DFT-PBEsol run on Ru diffusion along the Σ5 (210)[001] symmetric tilt grain boundary in fcc Rh (remark: the same calculation in r2SCAN missed its lab check; not relaxed in its magnetic state) finished: segregation energy relative to the most stable site in bulk Rh (negative = favourable) = -0.05 eV